First-principles data

Task: estimate the PET-OMat-S (machine-learned potential) result for AgSn₄Sb₅ [I4/mmm].
Answer: formation enthalpy 0.0 eV atom⁻¹

Task: estimate the PBEsol result for InGa6P7 [R3].
Answer: formation enthalpy -0.4 eV atom⁻¹

Task: estimate the PBEsol result for Cs₃ReO₄ [Imm2].
Answer: formation enthalpy -1.7 eV atom⁻¹

Q: What does r2SCAN+SOC give for BaPt₂Zn₂ [I4/mmm]?
A: The formation enthalpy is -0.7 eV atom⁻¹.

Task: estimate the HSE06 result for InAu2Sb [R-3m] (remark: doubtful: it includes the strain energy of another functional's geometry).
Answer: formation enthalpy 0.0 eV atom⁻¹

Task: estimate the PET-OMat-S (machine-learned potential) result for Mn5Co [P-62m].
Answer: formation enthalpy 0.0 eV atom⁻¹

Q: What does HSE06 give for Ru₅Ir [P-62m] (remark: doubtful: it includes the strain energy of another functional's geometry)?
A: The formation enthalpy is 0.0 eV atom⁻¹.

Q: What does MACE-MPA-0 (machine-learned potential) give for Ta₃NbNi₄ [I4mm]?
A: The formation enthalpy is -0.2 eV atom⁻¹.

Task: estimate the PET-MAD-S 1.6 (machine-learned potential) result for ScCu₂Si [Cmcm].
Answer: formation enthalpy -0.5 eV atom⁻¹

Q: What does PBEsol give for VB3 [R-3m]?
A: The formation enthalpy is -0.5 eV atom⁻¹.

Task: estimate the r²SCAN result for Be₃Zn₄Te₇ [R3m].
Answer: formation enthalpy -0.5 eV atom⁻¹

Task: estimate the PET-OMat-S (machine-learned potential) result for CdZn₄Te₅ [I-4].
Answer: formation enthalpy -0.5 eV atom⁻¹

Q: What does mBEEF give for TaSn₂S₄Se₂ [C2/m] (remark: doubtful: it includes the strain energy of another functional's geometry)?
A: The formation enthalpy is -0.5 eV atom⁻¹.

Task: estimate the HSE06 result for Mg₈Au₃Sn₂ [Cmmm] (remark: doubtful: it includes the strain energy of another functional's geometry).
Answer: formation enthalpy -0.3 eV atom⁻¹

Q: What does MACE-MPA-0+D3(BJ) (machine-learned potential) give for Bi₂S₂Se [R-3m]?
A: The formation enthalpy is -0.5 eV atom⁻¹.

Task: estimate the r²SCAN result for β-Sr₂SiO₄.
Answer: formation enthalpy -3.3 eV atom⁻¹
When it is measured, the formation enthalpy is -3.448 eV/atom (monoclinic).

Task: estimate the HSE06 result for Hf₂NbMoC₄ [R3m] (remark: doubtful: it includes the strain energy of another functional's geometry).
Answer: formation enthalpy -0.7 eV atom⁻¹

Q: What does vdW-DF2 give for TaMo₆ [R-3m] (remark: doubtful: it includes the strain energy of another functional's geometry)?
A: The formation enthalpy is 0.0 eV atom⁻¹.

Q: What does rev-vdW-DF2 give for Ga3Al2BAs6 [C2] (remark: doubtful: it includes the strain energy of another functional's geometry)?
A: The formation enthalpy is -0.3 eV atom⁻¹.

Q: What does r2SCAN+rVV10+SOC give for Pb₃Sn₃Se₂Te₄ [C2/m] (remark: doubtful: it includes the strain energy of another functional's geometry)?
A: The formation enthalpy is -0.4 eV atom⁻¹.

Q: What does r²SCAN give for Zr₄PtGa [I422]?
A: The formation enthalpy is -0.7 eV atom⁻¹.

Task: estimate the r²SCAN result for Al₂Ga₂NPAs₂ [C2].
Answer: formation enthalpy -0.6 eV atom⁻¹

Task: estimate the r²SCAN result for RuPt [R-3m].
Answer: formation enthalpy 0.0 eV atom⁻¹

Q: What does PBEsol give for K2HgSnSe4 [I-42m]?
A: The formation enthalpy is -0.7 eV atom⁻¹.